{"formula": "D019 GaMn₃", "case": "substitutional Na on the Mn site (NaMn), 1 of 18 replaced", "xc": "r²SCAN", "remark": "not the ground state", "density of states within about 0.4 eV of the Fermi level [states/eV per atom]": 0.705, "spin polarisation near the Fermi level [%]": -48.68, "net spin moment of the cell [μB]": 62.02, "largest spin moment on one atom [μB]": 3.822}
{"formula": "HgCdMg₂Se₄", "sg": "I-42m", "case": "substitutional Bi on the Hg site (BiHg), 1 of 4 replaced", "xc": "SG4", "theoretical widest gap near the Fermi level [eV]": 0.970, "theoretical gap between filled and empty levels [eV]": 0.000}
{"formula": "Sn₂Zn₃Pt₂", "sg": "P6₃/mmc", "case": "neutral Pt monovacancy (VPt) (11-fold site), 42-atom host supercell, chemical potentials taken from the elemental phases", "xc": "r2SCAN+SOC", "remark": "doubtful: it includes the strain energy of another functional's geometry", "defect formation energy [eV]": 2.23}
{"formula": "Y3CuZn2", "sg": "P4/mmm", "case": "(110) surface, 9.8 Å film", "xc": "WC", "work function [eV]": 2.64}
{"formula": "Al₂Ga₅InSb₈", "sg": "P1", "case": "neutral Ga antisite on the Al site (GaAl) (site 1 of 2), simulation box of 32 atoms", "xc": "HSE", "theoretical widest gap near the Fermi level [eV]": 0.576, "theoretical gap between filled and empty levels [eV]": 0.576}
{"formula": "WPd8", "sg": "I4/mmm", "xc": "LDA", "remark": "doubtful: it includes the strain energy of another functional's geometry", "energy of formation [eV/atom]": -0.12}
{"formula": "Al₂InPSb₂", "sg": "P3m1", "case": "(11-20) slab, slab thickness = 10.7 Å", "xc": "r²SCAN", "ionization energy [eV]": 5.02}
{"formula": "Ti₂HfSiO₈", "sg": "Imm2", "case": "(1 0 0) slab, slab thickness = 9.6 Å", "xc": "LAK", "electron affinity [eV]": 5.96}
{"formula": "La₅Sb₃Br", "sg": "P6₃/mcm", "case": "neutral Br monovacancy (VBr), 36-atom host supercell, chemical potentials taken from the elemental phases", "xc": "HSE", "remark": "doubtful: it includes the strain energy of another functional's geometry", "defect formation energy [eV]": 3.24}
{"formula": "Al₆Pt₂TaTi₃", "sg": "Imm2", "case": "neutral Ti monovacancy (VTi) (next to 10 Al and 2 Ti), simulation box of 24 atoms", "xc": "r2SCAN+rVV10+SOC", "remark": "doubtful: the average over energy may be far from the value at the Fermi level itself, and can even change the other way", "density of states within about 0.4 eV of the Fermi level [states/eV per atom]": 0.632}
{"formula": "SnVSSe₃", "sg": "Pm", "case": "free-standing 2D crystal, number of layers: 1", "xc": "BEEF-vdW", "net moment [μB/atom]": 0.15}
{"formula": "ZnNiPt₂", "sg": "P4/mmm", "case": "substitutional Ag on the Ni site (AgNi), 1 of 8 replaced", "xc": "r²SCAN", "remark": "doubtful: the cells may be in different spin or electronic states, so their differences needn't come from the stated change", "substitution energy [eV]": -0.26}
{"formula": "WMoRu5Co", "sg": "Amm2", "case": "Pd substituting for Co, 1 in 4", "xc": "BLYP", "remark": "doubtful: it includes the strain energy of another functional's geometry", "substitution energy [eV]": 0.03}
{"formula": "Fe3Co4PdB8", "sg": "P1", "xc": "r²SCAN", "density of states within about 0.4 eV of the Fermi level [states/eV per atom]": 0.450, "spin polarisation near the Fermi level [%]": -36.49, "largest spin moment on one atom [μB]": 1.712}
{"formula": "GaCuHf₄C₂", "sg": "P-6m2", "case": "substitutional Ni on the Cu site (NiCu), 1 of 4 replaced", "xc": "MS0", "density of states within about 0.4 eV of the Fermi level [states/eV per atom]": 0.439}
{"formula": "SnGe3", "sg": "R-3", "case": "(11-20) surface, 10.3 Å film", "xc": "r2SCAN+rVV10", "work function [eV]": 4.71}
{"formula": "InAgSeSO₈", "sg": "Cm", "xc": "r²SCAN", "mean electron mass [m_e]": 0.47}
{"formula": "Zr5Te4", "sg": "I4/m", "case": "(001) surface, 7.6 Å film", "xc": "SevenNet-l3i5 (machine-learned potential)", "surface energy [J/m2]": 0.90}
{"formula": "PdYAs₂", "sg": "C2/m", "case": "substitutional Zn on the Pd site (ZnPd), 1 of 8 replaced", "xc": "r²SCAN", "remark": "doubtful: the cells may differ in a second way, such as a distortion that only some of them made, so their differences needn't come from the stated change", "density of states within about 0.4 eV of the Fermi level [states/eV per atom]": 0.550}
{"formula": "bismuth selenobromide", "sg": "P6₃mc", "case": "free-standing 2D crystal, 4-layer", "xc": "r2SCAN+D3(BJ)", "remark": "doubtful", "electron affinity [eV]": 5.96}
{"formula": "Mo₆VTi", "sg": "P4/mmm", "case": "substitutional Nb on the vanadium site (Nb_V), 1 of 4 replaced", "xc": "PET-MAD-S 1.6 (machine-learned potential)", "substitution energy [eV]": 0.24}
{"formula": "CdMg₃Se₄", "sg": "P-43m", "case": "substitutional Sb on the Se site (SbSe), 1 of 16 replaced", "xc": "r²SCAN", "substitution energy [eV]": 3.39}
{"formula": "Pb₂CaO₂Cl₂", "sg": "C2/m", "case": "free-standing 2D crystal, 2-layer", "xc": "r2SCAN+rVV10", "theoretical band gap [eV]": 3.13}
{"formula": "Pd₂MgAs", "sg": "Cmcm", "case": "(0 0 1) slab, slab thickness = 10.8 Å", "xc": "r²SCAN", "work function [eV]": 3.95}